Calculated properties

crystal & system & functional & remark & magnetic moment within the departing fragment's atomic spheres (at 61.04 fs) [μB] & magnetic moment within the departing fragment's atomic spheres (at 71.54 fs) [μB] & magnetic moment within the departing fragment's atomic spheres (at 83.54 fs) [μB] & magnetic moment within the departing fragment's atomic spheres (at 104.54 fs) [μB] & magnetic moment within the departing fragment's atomic spheres (at 118.04 fs) [μB] \\
\hline
non-crystalline Si$_3$N$_4$ with NH$_2$ and NH, rearranged, then with added HCl at an areal density of 6.9 nm⁻² & recoil ejection of SiCl2 from the surface, kick along the outward normal to the group SiCl2 as a whole, which has 2 Si-N bonds to the surface and whose Si lies 4.09 Å below the highest atom, 1.16 nm² cell at 0 K, one trajectory after a recoil of 28.07 eV, the departing fragment being the kicked atoms with any ligands that hung on them, less any that have broken away & r2SCAN molecular dynamics & a learned potential made the glass & 0.79 & 0.80 & 0.76 & 0.32 & 0.36 \\